Simulation summary

H2O/Ni(111) by RPBE//rev-vdW-DF2 (remark: the same calculation in rev-vdW-DF2 missed its lab check) => adsorption energy (negative if bound) -0.05 eV
atomic H adsorbed on bare TaC(100), coverage 0.78 per nm² by r²SCAN+rVV10 (remark: this method missed its lab check) => adsorption energy (negative if bound) -2.48 eV, adsorption energy (against half a free H2 molecule) -0.14 eV
SiH2I2 adsorbed on CH3-terminated Si(111), with one CH3 on each top Si atom, non-dissociative adsorption, θ = 0.87 nm⁻² by RPBE-D3//r²SCAN+rVV10 (remark: not checked against measurements) => adsorption energy (negative if bound) -0.33 eV
MoO2Cl2 on Mo(110) with 10.7 preadsorbed Si atoms per nm², 1.12 nm² of surface per periodic cell by r²SCAN+rVV10//rev-vdW-DF2 (remark: the same calculation in rev-vdW-DF2 missed its lab check on clean surfaces; an adsorbed state may be short-lived) => adsorption energy (negative if bound) -2.71 eV
BuNH2 adsorbed on Co(0001), with a full layer of H in fcc hollows, non-dissociative adsorption, θ = 1.19 nm⁻² by rev-vdW-DF2 (remark: not checked against measurements) => adsorption energy (negative if bound) -0.50 eV
N2O on fluorinated α-Al2O3(0001) with 15.3 bridging F/nm², non-dissociative adsorption, θ = 0.73 nm⁻² by ωB97M-V//r²SCAN+rVV10 (remark: not checked against measurements) => adsorption energy (negative if bound) -0.18 eV
SiMe3(NHSiMe3) adsorbed on amorphous SiO2 with 4.1 Si-CH3 per nm², non-dissociative adsorption, θ = 0.69 nm⁻² by RPBE-D3//r²SCAN+rVV10 (remark: not checked against measurements; one small patch, and a learned potential made the glass) => adsorption energy (negative if bound) -0.73 eV
adsorbed GeCl2 on bare Cu(111), non-dissociative adsorption, θ = 1.14 nm⁻² by rev-vdW-DF2 (remark: the same calculation in r2SCAN+rVV10 missed its lab check; at best metastable, as a reacted form is lower in r2SCAN+rVV10) => adsorption energy (negative if bound) -1.50 eV
Ti(CH3)2Cp2 adsorbed on Si-terminated C54-TiSi2(111) by r²SCAN+rVV10//rev-vdW-DF2 (remark: the same calculation in rev-vdW-DF2 missed its lab check) => adsorption energy (negative if bound) -0.70 eV, formation energy (against Ti(s), CH4(g) and H2(g)) 12.04 eV
EtSH adsorbed on amorphous HfO2 with 6.7 F per nm², coverage 0.84 per nm², intact by RPA@PBEsol//r²SCAN+rVV10 (remark: not checked against measurements; one small patch, and a learned potential made the glass; the surface is metastable, as it has a lower form) => adsorption energy (negative if bound) -1.04 eV
CH3CHO adsorbed on Si-terminated IrSi(011) (axes b < a < c) by r²SCAN+rVV10//rev-vdW-DF2 (remark: the same calculation in rev-vdW-DF2 missed its lab check) => adsorption energy (negative if bound) -1.98 eV, formation energy (against CH4(g), H2O(g) and H2(g)) 0.89 eV
Al(N(CH3)2)2(CH3) adsorbed on Al-terminated γ-TiAl(110) by r²SCAN+rVV10//rev-vdW-DF2 (remark: the same calculation in rev-vdW-DF2 missed its lab check; the slab's lower magnetic state isn't used) => adsorption energy (negative if bound) -2.87 eV, formation energy (against Al(s), CH4(g), NH3(g) and H2(g)) 1.60 eV
CoCp(CO)2 adsorbed on bare anatase TiO2(101), non-dissociative adsorption, θ = 0.86 nm⁻² by RPBE-D3//r²SCAN+rVV10 (remark: not checked against measurements) => adsorption energy (negative if bound) -0.80 eV
AlHCl2/Rh(111) by r²SCAN+rVV10//rev-vdW-DF2 (remark: the same calculation in rev-vdW-DF2 missed its lab check; the slab's lower magnetic state isn't used) => adsorption energy (negative if bound) -3.32 eV, formation energy (against Al(s), HCl(g) and H2(g)) -5.00 eV
SiMe3(NHSiMe3) adsorbed on hydroxylated wurtzite ZnO(10-10), with 3.0 terminal OH, 3.0 bridging OH and 3.0 H2O per nm², non-dissociative adsorption, θ = 0.75 nm⁻² by RPBE-D3//r²SCAN+rVV10 (remark: not checked against measurements) => adsorption energy (negative if bound) -0.94 eV
MoCl4 on Si-terminated tetragonal MoSi2(112) by r²SCAN+rVV10//rev-vdW-DF2 (remark: the same calculation in rev-vdW-DF2 missed its lab check) => adsorption energy (negative if bound) -2.71 eV, formation energy (against Mo(s), HCl(g) and H2(g)) -3.54 eV